Simulation summary

| compound | symmetry | theory | remark | formation energy per atom [eV per atom] |
|---|---|---|---|---|
| Sc-V-Ir compound Sc₃VIr₁₂ | Im-3m | r2SCAN | - | -0.64 |
| SrMnNiGe2 | I-4m2 | PET-OMat-S (machine-learned potential) | - | -0.41 |
| beta-manganese pyrovanadate | C2/m | PBEsol | - | -2.09 |
| Ti3Nb3C2 | Pmm2 | LDA | doubtful: it includes the strain energy of another functional's geometry | -0.37 |
| Ta-W compound TaW | Fd-3m | r²SCAN+rVV10 | - | -0.07 |
| La₄H₁₁F | Cm | LDA | doubtful: it includes the strain energy of another functional's geometry | -1.00 |
| V4SbSe8 | F-43m | HSE06 | doubtful: it includes the strain energy of another functional's geometry | -0.89 |
| Ta-V-Pt compound Ta₃V₃Pt₂ | R32 | r2SCAN | - | -0.45 |
| Y-Pt-Al compound Y₂PtAl | P4/mmm | MACE-MPA-0 (machine-learned potential) | - | -0.81 |
| Ag₄ZnCdSi₂S₄Se₄ | P1 | rSCAN | doubtful: it includes the strain energy of another functional's geometry | -0.50 |
| ordered W₀.₆₂₅Mo₀.₃₇₅ | R32 | r²SCAN+SOC | doubtful: it includes the strain energy of another functional's geometry | 0.10 |
| CaCuAs | P-6m2 | SevenNet-0 (machine-learned potential) | - | -0.80 |